| crystal | space group | functional | remark | ΔE_mix vs. P4/mmm TiCrIr6 and P4/mmm TiCrRu6 [meV per atom] |
|---|---|---|---|---|
| TiCrRu4Ir2 | Cmmm | PBEsol+SOC | doubtful: it includes the strain energy of another functional's geometry | -37.61 |
| TiCrRu5Ir | Amm2 | DFT (r2SCAN) | doubtful: the cells may be in different spin or electronic states, so their differences needn't come from the stated change | -10.39 |